dissociation step *MoH(CO)3 → *MoH(CO)2 + *CO on the (110) facet of Mo by r²SCAN+rVV10//rev-vdW-DF2 (remark: this method puts whole depositions too far uphill) -> ΔrE for separately adsorbed species -0.21 eV
CH2C* → CH2* + C* on Si-terminated IrSi(011) (b < a < c setting) by RPBE//rev-vdW-DF2 (remark: not checked against measurements) -> ΔrE for separately adsorbed species 1.22 eV
decomposition of CCCC* into 2 C2* over the Ru/Si-terminated (110) surface of RuSi in the CsCl structure by RPBE//rev-vdW-DF2 (remark: not checked against measurements; the surface itself rearranges) -> ΔrE for separately adsorbed species 0.16 eV
amorphous SiO2 film surface with an areal OH density of 4.1/nm², reaction O-H* + Ru(PhEt)(Et-chd) → O-Ru(PhEt)(Et-chd·H)* (Ru(PhEt)(Et-chd) = (1-ethyl-1,4-cyclohexadiene)(ethylbenzene)ruthenium) at a full inhibitor layer of bis(dimethylamino)dimethylsilane (bound by SiMe2(NMe2)2 + H* → SiC4H12N* + C2H7N; 2.1 per nm²), less one molecule per cell,, 1.45 nm² supercell by HSE06-D3(BJ)//r²SCAN+rVV10 (remark: not checked against measurements; one patch of a glass that a learned potential made; the reference layer relaxed to a lower form; the slab has a lower form) -> reaction energy from the separated reactants to the adsorbed products 0.05 eV
RuCl2(CO)2* dissociation into RuCl2(CO)* and CO* on Cl-precovered Ru(0001) (5.9 Cl/nm²), surface cell area 1.02 nm² by rev-vdW-DF2 (remark: this method puts whole depositions too far uphill; an adsorbed state may be short-lived) -> ΔrE for separately adsorbed species -0.39 eV
the reaction SiF2I2* → SiFI2* + F* on Si-terminated C54-TiSi2(111) by optB88-vdW//rev-vdW-DF2 (remark: not checked against measurements) -> ΔrE for separately adsorbed species -0.51 eV
amorphous HfO2 film surface with an areal OH density of 6.7/nm², reaction O-H* + Ti(NMe2)4 → O-Ti(NMe2)3* + HNMe2 (Ti(NMe2)4 = tetrakis(dimethylamido)titanium), 1.19 nm² supercell by rev-vdW-DF2//r²SCAN+rVV10 (remark: not checked against measurements; one patch of a glass that a learned potential made; other bonds change too) -> reaction energy from the separated reactants to the adsorbed products -2.19 eV, reaction energy from the separated reactants to the separated products -1.48 eV, product desorption energy 0.71 eV
amorphous Al2O3 film surface with an areal OH density of 7.2/nm², reaction GaMe3 → GaMe2* + Me* (GaMe3 = trimethylgallium), 1.11 nm² supercell by optB88-vdW//r²SCAN+rVV10 (remark: not checked against measurements; one patch of a glass that a learned potential made; other bonds change too; the slab has a lower form) -> reaction energy from the separated reactants to the adsorbed products -0.63 eV
pristine Cu(111), reaction SiH2I2 → SiH2I* + I*, 0.88 nm² supercell by RPBE//r²SCAN+rVV10 (remark: not checked against measurements) -> reaction energy from the separated reactants to the adsorbed products -0.62 eV
iodine-assisted abstraction H2O* + I* → HI* + OH* on Ni-terminated δ-Ni2Si(100) (axes b < a < c) by RPBE//rev-vdW-DF2 (remark: not checked against measurements) -> ΔrE for separately adsorbed species 1.25 eV
elementary step HCHO* → CH2* + O* at the N/Ti-terminated (100) surface of TiN by r²SCAN+rVV10//rev-vdW-DF2 (remark: not checked against measurements) -> ΔrE for separately adsorbed species 0.23 eV
elementary step CH2CH* → CH2C* + H* at the Ni/Si-terminated (111) surface of NiSi by r²SCAN+rVV10//rev-vdW-DF2 (remark: not checked against measurements) -> ΔrE for separately adsorbed species 0.36 eV
the reaction Al(N(CH3)2)(acac)* → Al(N(CH3)2)* + acac* on Al/Sc-terminated Al3Sc(111), acac: acetylacetonate by rev-vdW-DF2 (remark: this method puts whole depositions too far uphill) -> ΔrE for separately adsorbed species 0.45 eV
amorphous SiBCN with 8% H (modelled as Si28B24N54C8H10), reaction B-C + H2 → B-H + H-C of one molecule with one B-C bond, mean over 3 typical bonds by PBE0-D3(BJ) on r²SCAN+rVV10 geometries (remark: the same calculation in r2SCAN+rVV10 missed its lab check on reaction energies; the glass is a bond-switching model; this glass's gap and easiest reactions may be those of defects) -> energy change on reaction, starting from the free gas and the gas-free glass (negative when favoured) 0.38 eV
Nb(110) with 4.9 Cl per nm² on its terrace, etch step *NbCl2 + *Cl → NbCl3(g) (the Nb is an adatom, and takes Cl from the terrace), 1.23 nm² cell by rev-vdW-DF2//r²SCAN+rVV10 (remark: not checked against measurements) -> ΔEr for forming the adsorbed products, before they desorb 0.13 eV
amorphous Si2N2O (1.7 NH2/nm², 3.4 OH/nm², 3.4 NH/nm²), reaction C3H9OSi* + H* → C3H10OSi at a full inhibitor layer of (dimethylamino)trimethylsilane (bound by SiMe3(NMe2) + H* → SiC3H9* + C2H7N; 2.5 per nm²), 1.18 nm² supercell by ωB97M-V//r²SCAN+rVV10 (remark: r2SCAN+rVV10 missed its lab check on layers' densities and losses; its edge-sharing tetrahedra may be unusually reactive; one patch of a glass that a learned potential made; the slab has a lower form) -> energy change of reaction, with the gaseous product released from the surface 4.10 eV